Calculated properties

Q: What does r2SCAN give for In4AlGaP2As4 [Cm]?
A: The ρ_calc is 4.950 g/cm³, the mean nearest-neighbour distance is 2.511 angstrom, the unit-cell parameter a is 21.69 angstrom, the lattice constant b is 4.171 angstrom, the length of lattice vector c is 7.215 angstrom and the conventional unit cell angle β is 109.4 degrees.

Q: What does r2SCAN give for orthorhombic Ag₂GeTe₃ [Cmc2₁]?
A: The ρ_calc is 5.916 g/cm³, the mean nearest-neighbour distance is 2.652 angstrom, the unit-cell parameter a is 13.33 angstrom, the lattice constant b is 7.723 angstrom, the length of lattice vector c is 7.319 angstrom and the mean Ge-site bond distance (CN = 4) is 2.631 angstrom.

Task: estimate the r2SCAN result for rhombohedral Pb₃FeSeTe₃ [R3m] (remark: not the ground state).
Answer: ρ_calc 7.851 g/cm³, mean nearest-neighbour distance 3.051 angstrom, unit-cell parameter a 4.378 angstrom, length of lattice vector c 43.55 angstrom and mean Fe-site bond distance (CN = 6) 2.917 angstrom

Task: estimate the r2SCAN result for monoclinic Zn₂Rb₂OSe₂ [C2/m].
Answer: ρ_calc 4.692 g/cm³, mean nearest-neighbour distance 2.369 angstrom, unit-cell parameter a 12.35 angstrom, lattice constant b 4.080 angstrom, length of lattice vector c 7.819 angstrom and conventional unit cell angle β 121.3 degrees

Q: What does r2SCAN give for zinc-blende gallium arsenide (-1% biaxial strain in the (110) plane)?
A: The ρ_calc is 5.356 g/cm³, the mean nearest-neighbour distance is 2.437 angstrom, the shortest Ga–neighbor distance in the first coordination shell is 2.437 angstrom, the longest Ga–neighbour distance in the first coordination sphere is 2.448 angstrom and the strain perpendicular to the (110) plane is 0.550 %.
Experimentally, unstrained GaAs (F-43m) has a density of 5.32 g/cm³ (semi-insulating).

Q: What does r2SCAN give for tetragonal SnMg₂GeP₄ [I4̄]?
A: The ρ_calc is 3.211 g/cm³, the mean nearest-neighbour distance is 2.411 angstrom, the unit-cell parameter a is 5.827 angstrom, the length of lattice vector c is 11.09 angstrom and the mean Mg-site bond distance (CN = 4) is 2.545 angstrom.

Q: What does r2SCAN give for rhombohedral WSiC₂ [R3m]?
A: The ρ_calc is 8.433 g/cm³, the mean nearest-neighbour distance is 1.930 angstrom, the unit-cell parameter a is 3.099 angstrom, the length of lattice vector c is 16.75 angstrom and the mean W-site bond distance (CN = 4) is 2.052 angstrom.

Task: estimate the r2SCAN result for rhombohedral TaLaBa₂Se₆ [R3̄].
Answer: ρ_calc 5.748 g/cm³, mean nearest-neighbour distance 2.749 angstrom, unit-cell parameter a 7.733 angstrom, length of lattice vector c 17.88 angstrom and average Se-site bond length (first coordination sphere) 2.571 angstrom

Task: estimate the r2SCAN result for tetragonal Ga₃Y₄Al [P4/mmm].
Answer: ρ_calc 5.366 g/cm³, mean nearest-neighbour distance 3.094 angstrom, unit-cell parameter a 5.056 angstrom, length of lattice vector c 7.162 angstrom and mean Al-site bond distance (CN = 8) 3.107 angstrom

Q: What does r2SCAN give for Mg4Sc4ZnNi [Cmmm]?
A: The ρ_calc is 3.219 g/cm³, the mean nearest-neighbour distance is 2.907 angstrom, the unit-cell parameter a is 4.627 angstrom, the lattice constant b is 19.34 angstrom, the length of lattice vector c is 4.625 angstrom and the mean Ni-site bond distance (CN = 8) is 2.790 angstrom.

Q: What does r2SCAN give for trigonal Bi₂SrS₆ [P3̄1m]?
A: The ρ_calc is 4.571 g/cm³, the mean nearest-neighbour distance is 2.668 angstrom, the unit-cell parameter a is 6.677 angstrom, the length of lattice vector c is 6.567 angstrom and the mean S-site bond distance (CN = 2) is 2.622 angstrom.

Q: What does PBEsol give for monoclinic Hg₄Si₃GeSe₄ [Cm]?
A: The ρ_calc is 7.797 g/cm³, the mean nearest-neighbour distance is 2.619 angstrom, the unit-cell parameter a is 10.77 angstrom, the lattice constant b is 7.067 angstrom, the length of lattice vector c is 7.133 angstrom and the conventional unit cell angle β is 90.25 degrees.

Q: What does r2SCAN give for cubic ZnPdPtZr [F4̄3m]?
A: The ρ_calc is 11.60 g/cm³, the mean nearest-neighbour distance is 2.772 angstrom, the unit-cell parameter a is 6.401 angstrom and the mean Zn-site bond distance (CN = 8) is 2.772 angstrom.

Q: What does PBEsol give for rhombohedral ZnPdY₂O₆ [R3̄]?
A: The ρ_calc is 6.408 g/cm³, the mean nearest-neighbour distance is 2.038 angstrom, the unit-cell parameter a is 5.558 angstrom, the length of lattice vector c is 12.95 angstrom and the mean Y-site bond distance (CN = 3) is 2.208 angstrom.

Q: What does r2SCAN give for tetragonal GaNi₆As [P4/mmm]?
A: The ρ_calc is 9.308 g/cm³, the mean nearest-neighbour distance is 2.497 angstrom, the unit-cell parameter a is 3.534 angstrom, the length of lattice vector c is 7.097 angstrom and the mean Ga-site bond distance (CN = 12) is 2.508 angstrom.

Q: What does r2SCAN give for Ba2FeInO6 [Fm-3m] (remark: not the ground state)?
A: The ρ_calc is 6.840 g/cm³, the mean nearest-neighbour distance is 2.103 angstrom, the unit-cell parameter a is 8.070 angstrom and the mean Fe-site bond distance (CN = 6) is 1.880 angstrom.

Q: What does r2SCAN give for cubic VZr₂Ti [F4̄3m] (remark: doubtful)?
A: The ρ_calc is 5.820 g/cm³, the mean nearest-neighbour distance is 2.965 angstrom, the unit-cell parameter a is 6.847 angstrom and the mean Zr-site bond distance (CN = 8) is 2.965 angstrom.

Q: What does r2SCAN give for rhombohedral Ag₃LiKNBr₂ [R3m]?
A: The ρ_calc is 5.145 g/cm³, the mean nearest-neighbour distance is 2.534 angstrom, the unit-cell parameter a is 4.099 angstrom, the length of lattice vector c is 36.16 angstrom, the mean nearest-neighbour distance of Li is 2.394 angstrom and the mean nearest-neighbour distance of Ag is 2.236 angstrom.

Q: What does HSE06 give for ZrV2O4 [Imma]?
A: The ρ_calc is 5.824 g/cm³, the mean nearest-neighbour distance is 2.089 angstrom, the unit-cell parameter a is 6.610 angstrom, the lattice constant b is 6.615 angstrom, the length of lattice vector c is 6.706 angstrom and the mean Zr-site bond distance (CN = 4) is 2.081 angstrom.

Task: estimate the r2SCAN result for monoclinic In₄Ag₄Sr₃Ba [Pm].
Answer: ρ_calc 6.278 g/cm³, mean nearest-neighbour distance 3.043 angstrom, unit-cell parameter a 8.154 angstrom, lattice constant b 5.032 angstrom, length of lattice vector c 8.337 angstrom and conventional unit cell angle β 93.51 degrees

Q: What does r2SCAN give for cubic MoVNb₂ [F4̄3m]?
A: The ρ_calc is 8.565 g/cm³, the mean nearest-neighbour distance is 2.757 angstrom, the unit-cell parameter a is 6.366 angstrom and the mean V-site bond distance (CN = 8) is 2.757 angstrom.

Task: estimate the r2SCAN result for orthorhombic Zn₃Au₃Mg₂ [Amm2].
Answer: ρ_calc 10.40 g/cm³, mean nearest-neighbour distance 2.721 angstrom, unit-cell parameter a 2.917 angstrom, lattice constant b 12.47 angstrom, length of lattice vector c 7.335 angstrom and mean Au-site bond distance (CN = 12) 2.842 angstrom

Task: estimate the r2SCAN result for CuHg2GaS4 [I-4].
Answer: ρ_calc 6.258 g/cm³, mean nearest-neighbour distance 2.363 angstrom, unit-cell parameter a 5.663 angstrom, length of lattice vector c 10.97 angstrom and mean S-site bond distance (CN = 4) 2.434 angstrom

Q: What does r2SCAN give for trigonal Zr₆CN₅ [P3̄1m]?
A: The ρ_calc is 7.123 g/cm³, the mean nearest-neighbour distance is 2.298 angstrom, the unit-cell parameter a is 5.545 angstrom, the length of lattice vector c is 5.510 angstrom and the mean Zr-site bond distance (CN = 6) is 2.305 angstrom.

Q: What does r2SCAN give for zinc-blende InSb [F-43m] (-1% uniaxial strain along [110])?
A: The ρ_calc is 5.601 g/cm³, the mean nearest-neighbour distance is 2.832 angstrom, the shortest In–neighbor distance in the first coordination shell is 2.832 angstrom, the longest In–neighbour distance in the first coordination sphere is 2.838 angstrom and the avg. transverse strain εT is 0.288 %.
In experiments on unstrained InSb (zincblende, F-43m), the density is 5.7751 g/cm³ (300 K).

Task: estimate the r2SCAN result for rhombohedral CsClF₆ [R3̄m] (-2% uniaxial strain along [11-20]).
Answer: ρ_calc 3.293 g/cm³, mean nearest-neighbour distance 1.973 angstrom, shortest Cl–neighbor distance in the first coordination shell 1.794 angstrom and longest Cl–neighbour distance in the first coordination sphere 1.800 angstrom

Q: What does r2SCAN give for tetragonal AgPt₂V [P4/mmm]?
A: The ρ_calc is 15.09 g/cm³, the mean nearest-neighbour distance is 2.669 angstrom, the unit-cell parameter a is 2.775 angstrom, the length of lattice vector c is 7.844 angstrom and the mean Pt-site bond distance (CN = 12) is 2.777 angstrom.

Task: estimate the r2SCAN result for tetragonal CaMgTe₂ [P4/mmm].
Answer: ρ_calc 4.474 g/cm³, mean nearest-neighbour distance 3.093 angstrom, unit-cell parameter a 4.375 angstrom, length of lattice vector c 6.198 angstrom and mean Mg-site bond distance (CN = 6) 3.095 angstrom

Q: What does r2SCAN give for orthorhombic NbV [Cmmm]?
A: The ρ_calc is 7.583 g/cm³, the mean nearest-neighbour distance is 2.645 angstrom, the unit-cell parameter a is 3.202 angstrom, the lattice constant b is 4.673 angstrom, the length of lattice vector c is 4.211 angstrom and the mean Nb-site bond distance (CN = 8) is 2.739 angstrom.

Q: What does r2SCAN give for orthorhombic GaCuV₄ [Cmmm]?
A: The ρ_calc is 7.002 g/cm³, the mean nearest-neighbour distance is 2.548 angstrom, the unit-cell parameter a is 4.347 angstrom, the lattice constant b is 8.448 angstrom, the length of lattice vector c is 4.353 angstrom and the mean Cu-site bond distance (CN = 14) is 2.776 angstrom.

Task: estimate the r2SCAN result for tetragonal Al₂Ga₄N₃As₃ [P4̄m2].
Answer: ρ_calc 5.134 g/cm³, mean nearest-neighbour distance 2.116 angstrom, unit-cell parameter a 3.581 angstrom, length of lattice vector c 15.12 angstrom and mean N-site bond distance (CN = 4) 2.041 angstrom

Task: estimate the r2SCAN result for AgZr4InC2 [P-6m2].
Answer: ρ_calc 7.093 g/cm³, mean nearest-neighbour distance 2.504 angstrom, unit-cell parameter a 3.330 angstrom, length of lattice vector c 14.91 angstrom and mean Ag-site bond distance (CN = 12) 3.204 angstrom